Computed values

r2SCAN meta-GGA gives NaCl-type thulium nitride (calculated at 300 K) a 50% quantile of the κL-weighted phonon frequency distribution for a 100 nm grain size of 129 cm⁻¹ and a 90% quantile of the κL-weighted phonon frequency distribution for a 100 nm grain size of 362 cm⁻¹.